DFT results

[DD-PBE0 on HSE06 geometries] sapphire (alumina), chlorine–gallium complex (Cl_O–Ga_Al), charge 0, spin 1/2, about C1 symmetry, nucleus: Al with 5 O at 1.78 to 2.00 Å and 1 Cl at 2.13 Å, 4.18 Å from the atom with the most spin (remark: this charge is never the stable one; the isotropic part lacks core polarization): a_iso(²⁷Al) = 10.9 MHz, ²⁷Al dipolar hyperfine coupling b (A_∥ = a_iso + 2b) = 0.65 MHz
[optB88-vdW on rev-vdW-DF2 geometries] bare RuAl(110), ordered monolayer of the amine C6H7N (R-NH2 → RNH2*, R = phenyl) (remark: not checked against measurements; r2SCAN+rVV10's magnetism here may be an artefact; a small difference, which magnifies errors; at one density or more, a ring has leant over, and binds through its carbons): incremental reaction energy per added molecule (3.19 → 3.99 nm⁻², negative if exothermic) = -0.1 eV
[PBEsol on r²SCAN geometries] Y on Zr's site in amorphous Zr41Si11N48, mean over sites (remark: not checked against measurements; a learned potential made the glass; some hops don't start from their lowest state; sites were chosen for an easy hop of the host's atom): migration barrier into a neighboring Zr vacancy = 1.45 eV
[B2GP-PLYP-D3(BJ)//ωB97X-D3(BJ)] gaseous VCpF⁺, triplet, cation of: (cyclopentadienyl)fluorovanadium (remark: the singlet is spin-contaminated, so the true gap is probably about twice this): E(singlet) − E(triplet) = 0.34 eV
[transition-state theory on ωB97M-V//r²SCAN+rVV10] InAs (110) surface, otherwise clean, reaction In(CH3)2* → InCH3* + CH3* (decomposition of an adsorbed fragment; the group's CH3 moves to a surface In atom that is three or more bonds from its site, and its In atom bonds to a surface In atom that is bonded to its site) at two bonded surface atoms (In-CH3 and As-In(CH3)2), lateral cell area of 1.57 nm² (remark: r2SCAN+rVV10 missed its lab check on barriers): base-10 logarithm of the barrier-crossing rate constant in s⁻¹ at 400 °C = 6.5, base-10 logarithm of the barrier-crossing rate constant in s⁻¹ at 550 °C = 7.5, base-10 logarithm of the barrier-crossing rate constant in s⁻¹ at 700 °C = 8.2
[r²SCAN+rVV10] GaN with dual cation substitution by Be (4.17%) and Ge (4.17%) in the layered-hexagonal (h-BN-type) phase, layers held planar, stress-free, Ga44Be2Ge2N48 SQS supercell, one configuration: volume/cation = 21.99 Å^3, lattice constant ratio (c/a) = 1.446
[rev-vdW-DF2//r²SCAN+rVV10] bare Ta(110) surface, reaction SiH3* → SiH2* + H* (further dissociation; following SiH4 → SiH3* + H*; the grafted Si is bonded to three Ta of the surface), lateral cell area of 1.23 nm² (remark: not checked against measurements): reaction energy (negative = exothermic) = -0.51 eV, ΔE_r (product at best site found) = -0.90 eV
[DFT-PBEsol] P21/c HfO2 co-doped with 3.12% La on the cation sublattice and 1.56% H on the anion sublattice, stress-free, Hf31LaO63H SQS supercell, one configuration: direction-averaged clamped-strain static permittivity = 18.6, lowest principal static dielectric constant at constant strain = 15.3, middle eigenvalue of the static dielectric tensor at fixed strain = 19.3, highest principal component of the static clamped-strain permittivity = 21.1
[PBE0-D3(BJ)//ωB97X-D3(BJ)] pre-reactive complex for the protonolysis reaction Al(C2H5)2I + HI → Al(C2H5)I2 + C2H6 in the gas phase, multiplicity: singlet (remark: not checked against measurements): enthalpy change from the free reactants at 298 K = -29.1 kJ mol⁻¹
[PBEsol on HSE06 geometries] tetragonal strontium titanate (space group I4/mcm), chromium atom occupying a titanium lattice site (Cr_Ti), charge +1, spin 1/2, about C1 symmetry, nucleus: Ti with 6 O at 1.83 to 2.09 Å, 3.94 Å from the atom with the most spin (remark: some of the distortion may be the host's own): spin density integrated over the atom's Voronoi cell = 0.004 electrons
[DFT-HSE06] regular Si–O bond near the SiO2/Si0.75Ge0.25(001) interface, with the Si0.75Ge0.25 strained to Si, 0.8 Å into the amorphous SiO2 from interface 1, total charge 0, reaction: Si-O + HF → Si-F + H-O (remark: one path at one site in one model; not checked against measurements): initial-state energy on the reaction path, measured from the bare neutral site and isolated HF = -0.01 eV, transition-state energy relative to the isolated neutral site and gas-phase HF = 1.68 eV, energy of the final state with respect to the neutral site plus free HF = 1.32 eV
[rev-vdW-DF2//r²SCAN+rVV10] TaCl5 adsorbed on bare AlN(10-10), coverage 1.08 per nm², intact (remark: not checked against measurements; partly dissociated, with a bond stretched by over 18%; at best metastable, as a reacted form is lower in r2SCAN+rVV10): binding energy to the surface (negative if bound) = -5.14 eV
[r²SCAN+rVV10] polar orthorhombic (Pca21) ZrO2 with La on 6.25% of the cation sites and Nb on 6.25% of the cation sites, (001)-oriented film at -2% biaxial strain, single Zr28La2Nb2O64 special quasirandom structure, lowest unconstrained polarization-switching path found for 32 formula units: volume per cation at the transition state = 33.68 Å^3, theoretical band gap E_g (at the transition state) = 3.58 eV
[RPBE//r²SCAN+rVV10] clean bixbyite In2O3(111) surface, etch step CF3I(g) → CF3 (on 1 O) + I (on 3 In) (CF3I breaking its C-I bond), 1.78 nm² slab model (remark: not checked against measurements): activation barrier relative to the adsorbed reactants = 1.39 eV, saddle-point energy relative to the separated-reactant asymptote = 1.45 eV, E_a (reverse) = 3.59 eV, overall forward barrier (maximum energy rise between any two states in reaction order) = 1.45 eV
[r²SCAN+rVV10] Tb-doped polar orthorhombic ZrO2 (Pca2₁) with Tb on 12.5% of cation sites and charge-compensating vacancies on 3.12% of O sites, stress-free, Zr28Tb4O62 SQS supercell, one configuration (remark: a more distorted form of the stress-free polar phase is lower): average Bader charge per Tb atom = 2.21 e, average Bader charge per Zr atom = 2.68 e, average Bader charge per O atom = -1.35 e
[HSE06-D3(BJ)//r²SCAN+rVV10] bare β-Ga2O3(010), etch step *Ga + *OH + HCl(g) → *Ga-Cl + H2O(g) (HCl turning OH into H2O; once the site has reacted with 1 HCl), 1.37 nm² cell (remark: not checked against measurements; a barrierless path may exist; the surface is metastable, as it has a lower form): activation barrier relative to the adsorbed reactants = 0.20 eV, saddle-point energy relative to the separated-reactant asymptote = -0.09 eV, E(TS) − E(adsorbed products) = 1.30 eV
[r²SCAN+rVV10//rev-vdW-DF2] the reaction C2H2* → 2 CH* on Si/Ti-terminated C54-TiSi2(131) (axes a < b < c) (remark: the same calculation in rev-vdW-DF2 missed its lab check): forward activation barrier from the adsorbed reactant = 1.14 eV, transition-state energy relative to the gas-phase reactant = -1.97 eV
[r²SCAN+rVV10] pristine Co(0001), O atom (in ClMoO2; bonded to Mo, and to Co of the surface) of the adsorbed product of the step MoO2Cl2 → MoO2Cl* + Cl*, adsorbed at an areal density of 1.19/nm² (remark: the product may have lower forms): interatomic distance between bonded O and Mo atoms = 1.75 Å, O–Co(surf) bond length = 2.02 Å, Δz above the uppermost heavy atom of the adsorbate-free surface = 2.2 Å
[DFT-HSE06] m-zirconia, selenium atom occupying an oxygen lattice site (Se_O), charge -1, spin 1/2, on the O site with 3 Zr at a mean 2.09 Å, about C1 symmetry, nucleus: Zr with 6 O at 2.14 to 2.27 Å and 1 Se at 2.49 Å, with the most spin: spin density integrated over the atom's Voronoi cell = 0.387 electrons, s-orbital spin population in the atom's PAW sphere = 0.028 electrons, d-orbital spin population in the atom's PAW sphere = 0.284 electrons
[DFT-r2SCAN] In-Ga-Zn oxide (amorphous, 4:1:1 metal atomic ratio), In atom (bonded to 5 O; 3.11 Å from the defect) at an O vacancy (charge 0; the missing O was bonded to 3 In; nearest metals In at 1.7 Å, In at 2.1 Å, In at 2.5 Å, In at 3.1 Å and In at 3.1 Å) (remark: such values missed their lab check, which had only other elements; a learned potential made the glass; it may ionize in a larger cell): ¹¹⁵In quadrupole coupling C_Q (eQV_zz/h) = 301 MHz, electric-field-gradient (EFG) asymmetry η = 0.60
[RPBE on rescaled r²SCAN geometries] TaC (tantalum carbide) (space group Fm-3m), I bound to the C vacancy, I with 6 Ta and 12 C neighbors (remark: not checked against measurements; the small cell strains the interstitial, raising its energy; the small cell strains the trapped impurity, raising its energy): interstitial I–vacancy binding energy without zero-point correction (positive = attractive) = 5.00 eV, zero-point-corrected vacancy binding energy E_bind of interstitial I (ZPE from r2SCAN, positive when binding is favorable) = 5.00 eV
[HSE06 on r²SCAN geometries] amorphous In-Zn oxide (In:Zn = 1:2), Zn atom (bonded to 4 O; 3.98 Å from the defect) at an O vacancy (charge +2; the missing O was bonded to 1 In and 3 Zn; nearest metals Zn at 2.0 Å, Zn at 2.1 Å, Zn at 2.5 Å, In at 2.8 Å and In at 2.9 Å) (remark: such values missed their lab check; a learned potential made the glass; includes a lasting rearrangement of the glass): ⁶⁷Zn NMR quadrupolar coupling parameter C_Q = 25.3 MHz
[DFT-r2SCAN] NbSi2 (space group P6222), P trapped at a vacancy of Nb, P next to 4 Nb and 9 Si, host Si displaced off the lattice sites, including the vacancy's formation, P taken from P2 gas, removed Nb referred to the pure element (remark: not checked against measurements): E_sol (no ZPE) = 3.71 eV, heat of solution with zero-point correction = 3.73 eV
[r²SCAN-D4/SMD//B3LYP-D4] Si(CH3)3-NHSiH3 + NH4⁺/F⁻ (aqueous Si–N cleavage, SiCN cluster model), 3 additional explicit water molecules, 1 M preassociated etchant, associative pathway (remark: this method missed its lab check; ωB97M-V's Si-N barriers are far below those from measured etch rates): ΔG‡ at 25 °C (maximum rise in G from the reactants or any prior minimum) = 74.5 kJ mol⁻¹, log10 of the reaction rate per bond in 1/s from the Eyring equation at 25 °C with the preassociated etchant complex at 1 M = -0.3
[DFT-r2SCAN] amorphous oxide of Ga and Zn in the atomic ratio 1:5, Zn atom (bonded to 4 O; 3.48 Å from the defect) at interstitial H (charge -1; as H on metal; nearest metals Zn at 1.6 Å, Zn at 1.7 Å, Zn at 3.1 Å, Zn at 3.5 Å and Ga at 3.5 Å) (remark: such values missed their lab check; a learned potential made the glass; usually not the lowest form at this charge; includes a lasting rearrangement of the glass): ⁶⁷Zn NMR quadrupolar coupling parameter C_Q = 28.8 MHz, electric-field-gradient (EFG) asymmetry η = 0.67
[DFT-HSE06] a Si dangling bond (backed by one Ge, one O and one Si) near the interface of HfO2/SiO2 on Si0.5Ge0.5(001) strained to Si, 0.7 Å into the Si0.5Ge0.5 from interface 1, the upper (001) face of Si0.5Ge0.5 against SiO2, total charge 0, reaction: Si• + NH3 → Si-NH2 + H (remark: one path at one site in one model; the molecule starts bonded to another atom; the released atom ends up bonded, not free; not checked against measurements): energy of the reaction-path starting point relative to the neutral dangling bond and NH3 at infinite separation = -1.70 eV
[harmonic transition-state theory on r²SCAN+rVV10//rev-vdW-DF2] reaction Rh(acac)(cod)* + O* → Rh(acac)* + cyclo[CH(O)CH2CH2CHCHCH2CH2CH]* on Rh(211), acac: acetylacetonate, cod: 1,5-cyclooctadiene (remark: the same calculation in rev-vdW-DF2 missed its lab check on barriers; the barrier may be far too high, as the path may not begin at the reactant's lowest pose; only an estimate, as no saddle converged; the slab's lower magnetic state isn't used): 200 °C forward rate constant per site at unit coverages, log10(k/s⁻¹) = -9.8, 300 °C forward rate constant per site at unit coverages, log10(k/s⁻¹) = -5.7, 400 °C forward rate constant per site at unit coverages, log10(k/s⁻¹) = -2.9, log10 of the reverse reaction rate per site in s⁻¹ at unit coverages and 300 °C = -3.6
[HSE06 on r²SCAN geometries] amorphous oxide of In and Ga in the atomic ratio 1:5, O atom (bonded to 1 In and 2 Ga; 3.67 Å from the defect) at interstitial H (charge +1; as a hydroxyl; nearest metals Ga at 2.3 Å, Ga at 2.6 Å, Ga at 2.8 Å, Ga at 2.8 Å and Ga at 2.8 Å) (remark: such values missed their lab check; a learned potential made the glass; the sign means little, as η is near 1): NQCC C_Q for ¹⁷O = -5.01 MHz
[RPBE//r²SCAN+rVV10] bare WC(0001), ending in W, etch step CF4(g) → CF3 (on 3 W) + F (on 1 W) (CF4 breaking its C-F bond), 0.88 nm² cell (remark: not checked against measurements): activation barrier relative to the adsorbed state = 1.41 eV, saddle-point energy relative to the separated reactants = 1.57 eV, E_b,rev = 1.87 eV, largest cumulative energy rise between any state and a later one on the reaction pathway = 1.57 eV
[DFT-PBEsol] hydroxylated m-HfO2(-111) (2.3 terminal OH and 2.3 μ-OH per nm²), band of the symmetric C-H stretch of CH3 bonded to C (2 modes per cell) at the reacting site after the step O-H* + GaEt3 → O-GaEt2* + C2H6, A_cell = 1.3 nm² (remark: not checked against measurements; the product may have lower forms; rough, from few k-points): IR band intensity per simulation cell (sum over both field directions parallel to the surface) = 120 km/mol
[optB88-vdW//rev-vdW-DF2] reaction Al(CH3CH(CH2)CH3)(Me-amd)* → Al(CH3CH(CH2)CH3)* + Me-amd* on Al/Cu-terminated η2-CuAl(001) (axes b < c < a), Me-amd: N,N'-dimethylacetamidinate (remark: the same calculation in rev-vdW-DF2 missed its lab check; a much lower path may exist): forward activation barrier from the adsorbed reactant = 1.12 eV
[rev-vdW-DF2] H-covered Si(001)-2×1, band of the bend of GeH bonded to three Si (2 modes per cell) at the reacting site after the step H* + H* → H2(g) (with one atom from each of two neighbouring top atoms that aren't dimerised (SiH-H and GeH-H); each site atom also has an outer H), 2.4 nm² cell (remark: not checked against measurements; the product may have lower forms): IR intensity per cell with the field normal to the surface = 0.2 km/mol